Simulation summary

Mn2Pd4SnSb (R-3m), Co substituting for Mn, 1 in 8
functional: DFT-r2SCAN
cell parameter a: 4.526 Å
unit cell dimension c: 22.17 Å
average of the 8 shortest interatomic distances from the doping site: 2.787 Å
lattice volume change on a per-atom basis: -0.574 %

palladium gold tin antimonide PdAuSnSb (P3m1), (11-20)-oriented surface, t_film = 8.4 Å
functional: DFT (LDA)
DOS near EF (about ±0.2 eV): 0.443 states/eV per atom

Sc-Ir-Pd compound Sc4IrPd3 (P4/mmm), neutral Pd-on-Sc antisite defect (next to 8 Pd and 6 Sc), supercell size: 32 atoms, reference: pure elements
functional: N12
remark: doubtful: it includes the strain energy of another functional's geometry
defect formation energy: 0.46 eV

magnesium hafnium carbide MgHf2C (R3m)
functional: BEEF-vdW
DOS near EF (about ±0.2 eV): 0.639 states/eV per atom
avg. Fermi velocity vF: 3.376 10⁵ m/s

La-Pd compound La3Pd, (100)-oriented slab, roughly 7 Å in thickness, outermost La sites occupied by Ce
functional: DFT-PBEsol
DOS near EF (about ±0.2 eV): 2.329 states/eV per atom
electron spin polarization in an energy window around EF: 45.92 %
highest spin moment of any atom: 1.026 μ_B

HfPTe (Immm), (100)-oriented surface, t_film = 10.8 Å
functional: DFT-r2SCAN
mean nearest-neighbour (NN) spacing: 2.554 Å
slab thickness d between the centres of the outermost atoms: 10.10 Å
smallest interatomic separation: 2.090 Å

strontium zinc indium germanide Sr2Zn4In3Ge (C222), Pb incorporated on the In sublattice (4-fold site), site fraction 1/9
functional: DFT-r2SCAN
cell parameter a: 6.412 Å
lattice constant b: 6.426 Å
unit cell dimension c: 11.34 Å
average of the 4 shortest interatomic distances from the doping site: 2.782 Å
lattice volume change on a per-atom basis: 1.087 %

cesium potassium platinum oxide CsKPt2O4 (Amm2)
functional: DFT-HSE06
calculated E_gap: 0.00 eV

Sc-Zr-Zn compound ScZrZn2 (Fm-3m), neutral Zn-on-Sc antisite defect, supercell size: 32 atoms, reference: pure elements
functional: r2SCAN+SOC
defect formation energy: 0.86 eV

Hf3In4 (P4/mbm), Y substituting for Hf (10-fold site), 1 in 12
functional: DFT-PBEsol
DOS near EF (about ±0.4 eV): 0.653 states/eV per atom

MgLa2SiO6 (I4/m)
functional: DFT-HSE06
mean atomic volume: 11.0 A^3/atom

CuHg2GaTe2S2 (C2)
functional: LAK
calculated E_gap: 0.33 eV

Cr23C6 (Fm-3m), Cd substituting for Cr (4-fold site), 1 in 23
functional: DFT-r2SCAN
energy of substitution: 1.77 eV

HfZr3Se6Te2 (Cm), Br substituting for Se (site 4 of 6), 1 in 24
functional: HSE06+D3(BJ)
remark: doubtful: it includes the strain energy of another functional's geometry
energy of substitution: -0.04 eV

Au-Al compound AuAl (P63/mcm), (0001)-oriented surface, t_film = 7.1 Å
functional: DFT-PBEsol
remark: doubtful
DOS near EF (about ±0.2 eV): 0.384 states/eV per atom

Cr5Al (Cmmm), (100) surface, 8.2 Å film
functional: DFT-r2SCAN
remark: doubtful
γ_surf: 2.43 J/m2